Computed values

LDA gives Ag₂Cu₂Pt₃ in C2/m (fixed Co₃Ag₂Cu₂ cell) a density of states within about 0.2 eV of the Fermi level of 0.487 states/eV per atom. GGA-PBEsol gives As₄Ni₂Pd₂TiZr₂ in Pm (under biaxial strain of -1.5% in the (001) plane) a volume of 16 Å³/atom. HSE06+D3 gives CTe2 in P42/mnm (at 2 GPa) a volume of 31 Å³/atom. HSE06+D3 gives C₂₆H₁₂F₂N₂O₄ in P2₁/c a theoretical smallest direct gap of 2.530 eV. HSE03 gives Al₄Rh₅Tl in P4/mmm ([100], [001] shear strain component = +2.4%) a theoretical band gap of 0.0 eV. revPBE0 gives C₃H₅N₃O₈ in Cmc2₁ a theoretical smallest direct gap of 6.451 eV. GW (G0W0 from HSE06) predicts that NaN₃ (sodium azide) in R-3m has a theoretical band gap of 7.8 eV. MACE-MPA-0 (machine-learned potential) gives Cd₄Mn₆S₃Se₆Te in Pm a bulk modulus of 43 GPa. HSE predicts that FeIr2Zn in R-3m (spins tetrahedral) has a theoretical band gap of 0.0 eV. HSE predicts that MnP-type molybdenum monoarsenide in Pnma (uniaxially strained by +0.75% along [010]) has a volume of 16 Å³/atom. r²SCAN predicts that Co₂TaV in P2₁/m has a lattice constant a of 4.839 Å, a lattice constant b of 3.849 Å, a lattice constant c of 5.848 Å, a density of 11.21 g/cm³, a mean distance to the nearest neighbour of 2.416 Å and a β of the conventional cell of 108.0 °. HSE predicts that NiAl3 in Pmmm (-2.4% biaxial strain in the (010) plane) has a density of states within about 0.2 eV of the Fermi level of 0.301 states/eV per atom and a mean Fermi velocity of 9.626 10⁵ m/s. mBEEF gives Bi₂Hg₃K₂Rb in P3m1 a theoretical band gap of 0.0 eV. r²SCAN predicts that Ge₅Se₇Sn₂ in R-3m (under biaxial strain of -3% in the (0001) plane) has an energy relative to the unstrained cell of 13.25 meV/atom and a mean in-plane stress, positive in tension of -2.956 GPa. MACE-MPA-0 (machine-learned potential) gives Ag₂AsCuS₄ in C2 a volume of 22 Å³/atom. MACE-MPA-0 (machine-learned potential) gives MgMo₅Se₈ in F-43m a shear modulus (Hill average) of 14.86 GPa, a Young's modulus (Hill average) of 42.54 GPa, an elastic constant C11 of 123.9 GPa, an elastic constant C12 of 92.33 GPa, an elastic constant C44 of 14.27 GPa and a Poisson's ratio (Hill average) of 0.431. GGA-PBEsol gives Al₂CuRh in P4/mmm a bulk modulus of 166 GPa. r²SCAN predicts that Fe₄NiPd₃ in I4/mmm (under biaxial strain of +0.8% in the (001) plane) has a density of states within about 0.2 eV of the Fermi level of 0.593 states/eV per atom, a spin polarisation near the Fermi level of -56.59 % and a largest spin moment on one atom of 3.112 μB. HSE gives MnCo2In in Fm-3m (remark: doubtful) a volume of 15 Å³/atom. r²SCAN predicts that CrPt₉Ti₂ in P4/mmm (under biaxial strain of -1% in the (110) plane) has a net magnetic moment of 0.3 μB/atom. MACE-MPA-0 (machine-learned potential) predicts that Ni₆PTi in P4/mmm (remark: without LO-TO splitting) has a highest zone-center phonon frequency of 283 cm-1. LDA gives Al₅As₄Ga₃P₄ in Cm (remark: doubtful: it includes the strain energy of another functional's geometry) a formation energy of -0.3 eV/atom. sX-LDA predicts that CuNOTh in P4/nmm has a theoretical band gap of 1.2 eV. r²SCAN predicts that Cr₅Ta₄Ti in P4/mmm has a density of states within about 0.2 eV of the Fermi level of 1.249 states/eV per atom. r2SCAN+D3(BJ) gives Te₆TiZr in P-1 a volume of 28 Å³/atom. LDA gives Cl₂Po in P4/mmm (starting from the P4/mmm structure) a density of states within about 0.2 eV of the Fermi level of 0.516 states/eV per atom, a mean Fermi velocity of 8.055 10⁵ m/s, an elastic constant C11 of 97.80 GPa, an elastic constant C12 of 14.81 GPa, an elastic constant C13 of 40.17 GPa and an elastic constant C33 of 90.53 GPa. rev-vdW-DF2 predicts that BrSbTe in P3m1 (fixed SbSeBr cell) has an onset of strong absorption (10 per μm) of 1.479 eV, a reflectance at 589 nm of 50.28 %, a refractive index at 589 nm of 5.075, an extinction coefficient at 589 nm of 1.979, a refractive index at 193 nm of 0.882 and an extinction coefficient at 193 nm of 1.317. GGA-PBEsol gives MoPt₄ in I4/m (under biaxial strain of +1.2% in the (001) plane) a theoretical band gap of 0.0 eV. N12 predicts that KIn3P2Te2 in P-4m2 (remark: doubtful: the cell is unstable against strain in DFT) has an elastic constant C11 of 69.89 GPa, an elastic constant C12 of 10.21 GPa, an elastic constant C13 of 26.34 GPa, an elastic constant C33 of 62.40 GPa and an elastic constant C44 of -27.38 GPa. GAM predicts that Hg₄PbS₅ in I4/mmm has a density of states within about 0.2 eV of the Fermi level of 0.286 states/eV per atom. r²SCAN gives C₄Si₂VW in P3m1 a density of states within about 0.2 eV of the Fermi level of 0.304 states/eV per atom. GGA-PBEsol predicts that Cd₄Pb₂Se₃Te₃ in Cm (at a pressure of 1.5 GPa) has a mean electron effective mass of 0.31 m_e.